DFT results

* trigonal ordered CdS0.75Te0.25 (space group P3m1): vdW-DF-C09 volume 27.2 Å³ per atom
* PtNiSi2 (space group Pmn21), -1.2% biaxial strain in the (010) plane: PET-OMAD-S (machine-learned potential) volume 13.3 Å³ per atom